DFT results

compound	symmetry	system	theory	remark	defect concentration nd that lowers κL by 10% at room temperature [per cm³]	defect concentration nd that lowers κL by 50% at room temperature [per cm³]
4H-SiC	P63mc	Cr on C's site, 4H polytype, quasi-cubic (k) C site, charge +1, 3 unpaired electrons, Cr relaxed off the site, like an interstitial beside a vacancy, no free-carrier scattering, averaged over directions	PBEsol (partly with r²SCAN force constants) + T-matrix and Boltzmann transport	the same calculation in r2SCAN missed its lab check on dopants that give free carriers; the defect's scattering is probably a little low; leaves out scattering by the defect's spin or reorientation; from a small supercell, whose images affect the defect strongly	1.7e+18	2.9e+19